Computed values

ωB97X-D3(BJ) run on protonolysis reaction Zn(C2H5)(OH)(g) + H2O(g) → Zn(OH)2(g) + C2H6(g) finished: R_Zn–C (reacting bond in reactant 1) = 1.94 angstrom, MBO(Zn–C) for the reacting bond in the first reactant = 1.04, q(Zn) (Hirshfeld, reactant 1) = 0.53 e, length of the hydrogen–oxygen bond that reacts in the second reactant = 0.96 angstrom, Mayer bond order in reactant 2 of the H–O bond involved in the reaction = 1.00